compound & case & theory & remark & result \\
\hline
β-Si$_3$N$_4$(0001) with 6.0 NH$_2$/nm² and 6.0 NH/nm² & band of the rock of NH2 bonded to Si (one mode per cell) at the reacting site before the step N-H* + N-HfCl3* → (N)2HfCl2* + HCl (earlier: HfCl4 binds at N-H and loses Cl as HCl), slab model with a cell area of 1.5 nm² & rev-vdW-DF2 & not checked against measurements; less sure, as it couples to atoms that were held & absolute IR intensity A per cell (E-field perpendicular to the surface) 0.5 km/mol \\
cubic Y$_2$O$_3$ & V$_{O}$-Si$_{Y}$ complex, defect charge -3, C1 point symmetry & r2SCAN meta-GGA & - & length of the defect's Si-O bond 1.771 Å; net μ$_{spin}$ 0 Bohr magnetons \\
O vacancy with added NH near the interface of amorphous Al2O3 on ZnO(11-20) & z = 0.5 Å into amorphous Al$_2$O$_3$, with z = 0 at interface 1 & r2SCAN meta-GGA & one site in one model; the glass itself may hold the carrier; its depth differs with its charge; the same calculation in HSE06 missed its lab check & (+2/0) charge transition level above the VBM of ZnO 0.27 eV \\
6-atom Mg cluster on the bare InP(110) surface & unreacted adsorbed state & DFT (PBEsol) & the same calculation in r2SCAN+rVV10 missed its lab check; a larger cell may hold a lower, longer shape; the flat form isn't level & heaped or upright form energy, taken relative to the flat-lying form 0.57 eV \\